We ran DFT (PBEsol) on an orthorhombic TiW2AgAl5(010) slab [Fmm2, orthorhombic] (film thickness 20.2 Å) and found that its density of states N(E) averaged over approximately EF ± 0.2 eV is 0.712 states/eV per atom. We ran hybrid DFT (HSE06) on a monoclinic YHf2Zr3N6(100) slab [C2/m, monoclinic] (film thickness 20.6 Å) and found that its density of states N(E) averaged over approximately EF ± 0.2 eV is 0.253 states/eV per atom. We ran DFT-LDA on tetragonal TiFe2Al5 [I4/mmm, tetragonal] and found that its density of states N(E) averaged over approximately EF ± 0.2 eV is 0.911 states/eV per atom, its spin polarisation in the vicinity of the Fermi level is -72.25 % and its maximum local spin moment is 1.763 μB. When MgScPt [P-62m] is calculated with hybrid DFT (HSE06), the density of states N(E) averaged over approximately EF ± 0.2 eV is 0.550 states/eV per atom.